Relaxed structures from a DFT study of the gas-phase protolysis Sc(CH3O)2Cl + CH3OH → Sc(CH3O)3 + HCl

They can include metastable forms and fragments. Learned potentials proposed many of the starting structures.

A free molecule (2 C, 1 Cl, 6 H, 2 O and 1 Sc atoms, singlet), relaxed in ωB97X-D3(BJ):
12
pbc="F F F"
Sc -0.074 -0.899 0.835
C -0.142 -1.484 -2.357
H 0.799 -1.946 -2.703
H -0.974 -2.151 -2.642
H -0.27 -0.524 -2.887
O -0.116 -1.293 -0.972
C 0.203 2.225 1.669
H 0.051 2.841 0.765
H -0.544 2.527 2.424
H 1.206 2.449 2.074
O 0.084 0.864 1.375
Cl -0.221 -2.609 2.418

The reactants' complex (3 C, 1 Cl, 10 H, 3 O and 1 Sc atoms, singlet), relaxed in ωB97X-D3(BJ):
18
pbc="F F F"
Sc -0.921 0.142 0.367
C -0.073 -1.965 -1.955
H -0.844 -2.74 -2.118
H 0.013 -1.37 -2.883
H 0.892 -2.481 -1.794
O -0.396 -1.161 -0.863
C -0.958 3.189 -0.758
H -0.788 3.16 -1.85
H -1.935 3.672 -0.578
H -0.177 3.83 -0.31
O -0.926 1.909 -0.208
Cl -2.452 -0.488 2.076
C 1.728 -1.112 1.638
H 2.227 -0.806 0.711
H 2.445 -1.085 2.472
H 1.321 -2.126 1.509
O 0.67 -0.165 1.873
H 0.173 -0.405 2.671
